Simulation summary

## a-InGaZnO4 (cooling rate 3 K/ps), O atom (neighbours Ga at 1.83 Å (which has 4 O), In at 2.15 Å (3 O), In at 2.21 Å (6 O); 3.85 Å from the defect) at an O vacancy holding one H (charge -1; as H on metal; the missing O was bonded to 1 Ga and 3 Zn; nearest metals Zn at 2.0 Å, Ga at 2.0 Å, In at 2.1 Å, Zn at 2.8 Å and Ga at 2.9 Å)
r2SCAN ΔSCF results
remark: not checked against measurements; a learned potential made the glass; metals trap two of the electrons, and in HSE06 such forms are almost never as stable as charge +1; without the cell's charged background, about 0.2 eV higher per unit of positive charge
ΔBE(O 1s) relative to the O mean in the defect-free film: -0.50 eV

## gaseous ReF3⁺, quartet, cation of: rhenium trifluoride
ωB97X-D3(BJ) results
Re–F distance (center to ligand): 1.790 Å
fluorine–rhenium–fluorine angle: 120 °

## an isolated pair of neutral S and Au atoms, lowest electronic state found, relative to the separate atoms
scalar-relativistic LDA results
remark: not checked against measurements
E_int at R = 1.3 Å: 29.27 eV
E_int at R = 1.4 Å: 16.70 eV
E_int at R = 1.5 Å: 8.569 eV
E_int at R = 1.6 Å: 3.360 eV
E_int at R = 1.8 Å: -1.876 eV
E_int at R = 2 Å: -3.538 eV

## Br substituting for one Ru atom 3.9 Å beneath the stepped Ru(10-15) surface
r2SCAN+rVV10 on rescaled rev-vdW-DF2 geometries results
remark: the same calculation in rev-vdW-DF2 missed its lab check on pure metals
formation energy of substitutional Br on the Ru site relative to HBr(g) − 1/2 H2(g) and Ru(s): 4.48 eV

## aqueous cleavage of the Si-O bond of Si-OH at a corner of the cage Si4O6, whose other corners bear H (a cluster model of SiO2) by H3PO4, 3 additional explicit water molecules, 1 M etchant, associative mechanism
PBE0-D3(BJ)/SMD//B3LYP-D4 results
remark: this method missed its lab check; in ωB97M-V/SMD it lies below a neighboring minimum, so is no barrier from that side
ΔG‡(TS1) vs. separated reactants (Si–O formation, 25 °C): 35.9 kJ/mol

## reaction SnCl2(thf)(g) + e⁻ → SnCl(thf)⁻(g, loosely bound fragments) + Cl(g), thf: tetrahydrofuran
ωB97M-V//ωB97X-D3(BJ) results
remark: not checked against measurements
thermodynamic threshold (T = 0 K): 3.18 eV

## HCN on CH-precovered Ir(111) (5.8 CH/nm²), supercell area of 1.03 nm²
rev-vdW-DF2 results
total net Bader charge summed over the adsorbate atoms: -0.40 e
ΔΦ_ads: 0.01 eV
top harmonic vibrational frequency of the adsorbed species: 2955 cm^-1

## a-In–Ga–Zn–O with cation ratio In:Ga:Zn = 2:1:2, Ga atom (neighbours O at 1.88, 1.88 and 1.90 Å; H at 1.57 Å; nearest metal In at 2.98 Å; 1.57 Å from the defect) at an O vacancy holding one H (charge +1; as H on metal; the missing O was bonded to 3 In and 1 Ga; nearest metals Ga at 1.8 Å, In at 2.4 Å, In at 2.5 Å, In at 2.5 Å and Ga at 3.6 Å)
r2SCAN results
remark: such values missed their lab check; a learned potential made the glass
⁷¹Ga quadrupolar coupling constant C_Q: -17.2 MHz
electric field gradient asymmetry parameter: 0.47

## 4H-silicon carbide, B on the C site, C_k site, net magnetic moment 1 μB when the charge is 0 and 0 μB when it is -1
HISS results
remark: from an extrapolated curve; such barriers missed their lab check, and real ones can be far lower
Eb,p (classical, CC diagram, q = -1 before capture): 0.10 eV

## fluorinated α-Al2O3(0001) with 10.2 F/nm², reaction Al(CH3)3* → Al vacancy + Al(CH3)3(g) at a top Al atom (originally bonded to 3 F and 3 O), reconstructed surface, 1.37 nm² cell
rev-vdW-DF2//r2SCAN+rVV10 results
remark: not checked against measurements; a state may be metastable; the starting site has a lower form; the surface has many rebuilt forms, and lower ones may exist
desorption energy of the etching product: 2.80 eV

## a-In–Ga–Zn–O with cation ratio In:Ga:Zn = 4:2:3, Ga atom (bonded to 5 O at 1.84 to 2.32 Å), defect-free, melt-quenched sample 1
r2SCAN results
remark: such values missed their lab check; a learned potential made the glass
⁷¹Ga quadrupolar coupling constant C_Q: -18.2 MHz
electric field gradient asymmetry parameter: 0.54

## H interstitial near the amorphous HfO2/amorphous InGa3Zn2O8 interface, 0.6 Å deep in the amorphous InGa3Zn2O8 measured from interface #2, number of bonds: 1 to O for charge +1 e, 1 to Ga and 1 to Hf for charge -1 e
HSE06 results
remark: one site in one model; one charge is only metastable; this method missed its lab check; includes rebonding
ΔQ (+1/0): 13.8 amu^½ Å

## rutile TiO2 with 2 Al_Ti and 1 V_O per 8-f.u. cell, single-domain epitaxial (110) film at 0 K, biaxial strain of 0%, fixed cell, most stable of the arrangements tested, Cm phase, ideal rutile frame with a ≤ b
LDA results
remark: the same calculation in r2SCAN+rVV10 missed its lab check; undoped rutile TiO2 comes out much too soft
static relative permittivity εr (lowest principal value): 27.8
intermediate principal value of the static permittivity tensor: 34.5
static relative permittivity εr (maximum principal value): 67.4

## vanadium nitride (P-6m2), Ru on the vanadium site
optB86b-vdW on r2SCAN geometries results
remark: not checked against measurements
E_sol(Ru), μ_Ru = E_bulk(Ru), μ_V = E_bulk(V): 3.49 eV

## gaseous TiHI3
PBE0-D3(BJ) results
magnitude of the dipole moment: 0.48 D
E_HOMO: -7.87 eV
theoretical H-L gap: 4.47 eV
zero-point vibrational energy: 22.6 kJ/mol
standard-state entropy at 298 K: 386 J/(mol K)
calculated harmonic wavenumber of the strongest IR absorption band: 321 cm^-1

## gaseous MgH2⁻, doublet, anion of: magnesium dihydride
ωB97X-D3(BJ) results
remark: the ion is at best metastable
harm. freq. (mode 1/3, ascending): 534 cm^-1
harm. freq. (mode 2/3, ascending): 1332 cm^-1
harm. freq. (mode 3/3, ascending): 1344 cm^-1

## isolated neutral B–Te atom pair, zero of energy at infinitely separated atoms, lowest electronic state obtained
scalar-relativistic r2SCAN results
remark: not checked against measurements
E_int at R = 1.6 Å: -1.454 eV
E_int at R = 1.8 Å: -3.842 eV

## quartz (silica) (P3221), defect pair of Mg on the Si site and P on the Si site, charge -1, atom: P with 4 O at 1.47 to 1.56 Å, part of the defect
PBEsol ΔSCF on r2SCAN geometries results
remark: such values missed their lab check, which had only other elements
P 2p core-level binding energy shift relative to substitutional P on the Si site in charge state +1: -2.47 eV

## [Al(C2H6O7P2)(H2O)5]⁺ dissolved in water, octahedral, singlet, ligand bound by 1 phosphoryl O, protonated at alcohol O and phosphoryl O ×2; ligand, in any protonation state: 1-hydroxyethane-1,1-diphosphonate
B3LYP-D4/C-PCM with no outer waters results
bond length from Al to the ligand's phosphoryl O: 1.815 Å
shortest Al–OH2 bond length: 1.891 Å
d_max(Al–OH2): 1.946 Å

## isolated neutral Xe–Hg atom pair, zero of energy at infinitely separated atoms, lowest electronic state obtained
scalar-relativistic LDA results
remark: not checked against measurements
E_int at R = 0.4 Å: 9100.6 eV
E_int at R = 0.45 Å: 6380.7 eV
E_int at R = 0.5 Å: 4632.2 eV
E_int at R = 0.6 Å: 2597.5 eV
E_int at R = 0.7 Å: 1508.7 eV
E_int at R = 0.8 Å: 917.1 eV

## bare bixbyite Y2O3(111), reaction Y* + Htfac(g) → Y(tfac)* + H* (on O) (tfac = trifluoroacetylacetonate) at a top Y atom (originally bonded to 5 O), 1.94 nm² cell
rev-vdW-DF2//r2SCAN+rVV10 results
remark: not checked against measurements; a state may be metastable
energy of reaction for ligand uptake: -2.95 eV

## a single Cu adatom at a close-packed step, with Sn in every second site of its edge, of Cu(100)
r2SCAN+rVV10 results
remark: this method missed its lab check on metal adatoms; the added element's arrangement is assumed; one such structure, met by chance
ΔE_ads relative to the free atom, after incorporation into or rearrangement of the surface: -3.923 eV

## D024 TiPd3 (P63/mmc), r2SCAN structure
r2SCAN + Boltzmann transport with a constant relaxation time results
remark: this method missed its lab check on Hall coefficients for a constant mean free path
low-field ordinary Hall constant at 295 K for a field applied along the a direction (positive if hole-like): 24.8 ×10⁻¹⁰ m³/C
normal Hall coefficient at 295 K in a weak magnetic field parallel to c (negative for n-type conduction): 39.9 ×10⁻¹⁰ m³/C
orientationally averaged weak-field ordinary Hall coefficient at 295 K: 29.8 ×10⁻¹⁰ m³/C

## H at an interstitial site in amorphous In-Ga-Zn oxide (In:Ga:Zn = 4:1:1 at. ratio), 174-atom model no. 6, EF = E_CBM, chemical potential from ½H2
HISS results
remark: a learned potential made the glass; not checked against measurements
E_form (q = +1, most stable site): -1.74 eV
formation energy at the most stable site in charge state -1 (hydride only at charge -1): 0.36 eV

## amorphous In-Ga-Zn oxide (In:Ga:Zn = 5:1:6), O atom (bonded to 3 In; 2.72 Å from the defect) at an O vacancy (charge 0; the missing O was bonded to 2 In and 2 Zn; nearest metals Zn at 1.7 Å, In at 1.8 Å, In at 2.0 Å, Zn at 2.4 Å and Zn at 3.1 Å)
LAK on r2SCAN geometries results
remark: such values missed their lab check; a learned potential made the glass
¹⁷O C_Q: -2.73 MHz

## a-In–Ga–Zn–O with cation ratio In:Ga:Zn = 2:1:1, O atom (bonded to 1 In, 1 Ga and 1 Zn at 1.79 to 2.15 Å), defect-free, melt-quenched sample 5
HSE06 on r2SCAN geometries results
remark: such values missed their lab check; a learned potential made the glass
¹⁷O C_Q: 4.59 MHz

## gallium oxide (C2/m), β-Ga₂O₃ prototype, setting b < c < a, β = 104°, shear in the (100)[00-1] slip system, other σij = 0
r2SCAN results
energy increase ΔE relative to the unsheared crystal at 21% shear strain: 118.1 meV atom⁻¹
energy increase ΔE relative to the unsheared crystal at 21.9% shear strain: 127.4 meV atom⁻¹

## Yb-doped monoclinic Hf0.5Zr0.5O2 (P21/c) with Yb on 6.25% of cation sites and charge-compensating vacancies on 1.56% of O sites, zero stress, one Hf15Zr15Yb2O63 special quasirandom structure (SQS)
r2SCAN results
remark: not checked against measurements
pseudocubic lattice parameter, shortest axis: 5.154 Å
intermediate pseudocubic lattice parameter: 5.205 Å
longest edge of the pseudocubic cell: 5.327 Å

## GeSi3 (P-4m2), Na on Si's site, an ordered alloy, on the 2g site with 2 Si + 2 Ge neighbours at a mean 2.38 Å, in the growth that favours it most, with chemical potentials relative to the elements of -0.42 eV for Na and 0 eV for Si
r2SCAN with HSE06 band edges results
remark: not converged with the cell's size; the defect may not keep this charge in a larger cell; not checked against measurements
defect formation energy at the valence band maximum (q = +2): 4.15 eV

## adsorbed cyclo[C(CH2CH3)(SiCl)CHCHCHCH] on the Ru/Si-terminated CsCl-type RuSi(110) surface
rev-vdW-DF2 results
nearest-neighbour Si_ads–Ru_surf distance: 2.44 Å
shortest Si-Si bond length at the adsorbate/surface interface: 2.58 Å
nearest-neighbour C_ads–Ru_surf distance: 2.26 Å
length of the longest C-C bond within the adsorbed species: 1.57 Å
intra-adsorbate C–Si bond length: 2.00 Å
intra-adsorbate Si–Cl bond length: 2.11 Å

## Sc-doped monoclinic HfO2 (P21/c) with 6.25% of cation sites doped, charge-compensating O vacancies on 1.56% of O sites and uncompensated O vacancies on a further 1.56%, zero stress, one Hf30Sc2O62 special quasirandom structure (SQS)
HSE06 results
remark: not checked against measurements
theoretical band gap (counting any defect levels): 2.67 eV

## GaN(10-10), with one F on each top Ga and one H on each top N, surface N atom (bonded to H and 3 Ga; donating an H bond to F; 1.6 Å below the surface's top heavy atom; one of 6 alike)
PBEsol ΔSCF on r2SCAN+rVV10 geometries results
remark: its lab check passed, but had no case like this
vacuum-referenced N 1s core-level binding energy calibrated against one experimental peak: 404.77 eV
ΔBE(N 1s) vs. the substrate peak: 0.93 eV